Calculated properties

Compound & Symmetry & Case & Theory & Remark & Energy of formation [eV/atom] \\
\hline
rhombohedral Cd1 O3 P1 & R3 & - & PBE+D3 & - & -1.50 \\
tetragonal N2 Ta1 Ti2 W1 & P4mm & - & PET-MAD-S 1.6 (machine-learned potential) & - & -0.62 \\
orthorhombic B2 Hf1 V1 & Pmn2$_{1}$ & - & PET-OMat-S (machine-learned potential) & - & -0.70 \\
monoclinic Bi1 Br2 P2 V1 & Pm & freestanding sheet, 1 layer thick & PBE+D3(BJ) & - & -0.15 \\
tetragonal Mg1 O5 Zn4 & I-4 & - & r2SCAN & doubtful: it includes the strain energy of another functional's geometry & -1.87 \\
β-Y$_{2}$Si$_{2}$O$_{7}$ & - & - & PBE & - & -3.26 \\
monoclinic C1 Ge5 Si5 Sn1 & Pm & - & PBEsol & doubtful: it includes the strain energy of another functional's geometry & 0.20 \\
Sc8YGaN10 & P2/m & - & TPSS & doubtful: it includes the strain energy of another functional's geometry & -1.76 \\
tetragonal C2 Ta1 V1 & P4/mmm & - & r2SCAN & - & -0.62 \\
Na2LiGaAs2 & Cmce & - & PBEsol & doubtful: it includes the strain energy of another functional's geometry & -0.54 \\
orthorhombic Al1 In4 Sb5 & Imm2 & - & PET-MAD-S 1.6+D3(BJ) (machine-learned potential) & - & -0.21 \\
orthorhombic Mo1 Si6 W2 & C222 & - & r2SCAN & - & -0.30 \\